HSE predicts that Ag<sub>8</sub>Ni (space group I4/mmm) has a calculated energy band gap of 0.00 eV.